PBE0 run on PbGeP2 [#156], -3.6% biaxial strain in (0001), no Poisson relaxation (remark: doubtful: the step to a band edge, which was taken from another method's bands, may not hold here) finished: calculated electronic band gap = 0.85 eV
WC run on WMo [#35] finished: D(E) averaged from about 0.2 eV below to about 0.2 eV above EF = 0.517 states/eV per atom
DFT-LDA run on CrMnO4 [#65], at a pressure of 10 GPa finished: D(E) averaged from about 0.2 eV below to about 0.2 eV above EF = 0.468 states/eV per atom, spin polarization ratio near the Fermi energy = -51.67 %, maximum site-projected spin moment = 2.136 μB
MACE-MPA-0 (machine-learned potential) run on HfZrTi2Nb2N6 [#156], (0001) biaxial strain, ε = +1.2% finished: strain energy = 3.410 meV atom⁻¹, mean biaxial stress (tension positive) = 4.213 GPa
DFT (PBEsol) run on CsLaTe2 [#166] finished: volume per atom = 41.7 Å³/atom
MEAM (force field) run on MnFeCo2 [#99], -0.5% strain applied along the [100] axis finished: volume per atom = 11.5 Å³/atom
DFT (PBE) run on TiCrCo4 [#216], (001) biaxial strain, ε = -1.5% finished: magnetic moment = 1.07 μB/atom
DFT (PBEsol) run on YSc2InN4 [#8] finished: harmonic average of the effective mass of holes over crystal directions = 0.414 m₀
CHGNet 0.3.0 (machine-learned potential) run on MgZn2O3 [#156], (0001) biaxial strain, ε = -3% finished: strain energy = 12.45 meV atom⁻¹, mean biaxial stress (tension positive) = -5.523 GPa
MACE-MPA-0 (machine-learned potential) run on Lu2InGaO6 [#187] finished: bulk modulus K = 158 GPa
DFT-LDA run on SnGeS2 [#26] finished: ΔHf = -0.44 eV/atom
DFT (PBEsol) run on Cu2InGaO4 [#164] (remark: doubtful) finished: harmonic average of the effective mass of holes over crystal directions = 2.894 m₀